Simulation summary

We ran r²SCAN ΔSCF on r²SCAN+rVV10 geometries on a surface Al atom (bonded to 6 O, and to Si of the adsorbate; 1.2 Å below the adsorbate-free surface's top heavy atom) beside reacted SiBr4 (split into Br3Si (on Al and O) and Br (on Al)) on pristine (0001) facet of α-phase Al2O3 (coverage 0.73 per nm²) (remark: its lab check passed, but had no case like this; other products may be lower) and found that its XPS chemical shift of Al 2p3/2 from the substrate component is 0.49 eV, its initial-state term of ΔE_B(Al 2p3/2) relative to the substrate line is 0.52 eV and its final-state contribution to the Al 2p3/2 core-level shift relative to the substrate peak is -0.03 eV.
We ran PBEsol ΔSCF on r²SCAN+rVV10 geometries on a surface Al atom (bonded to 6 Ni and 4 Al, and to C of the adsorbate; level with the adsorbate-free surface's top heavy atom) beside reacted ZnMe2 (split into CH3Zn (on Al and Ni) and CH3 (on Al and Ni)) on NiAl(110) (clean surface) (coverage 1.08 per nm²) (remark: its lab check passed, but had no case like this; other products may be lower) and found that its XPS chemical shift of Al 2p3/2 from the substrate component is 0.29 eV.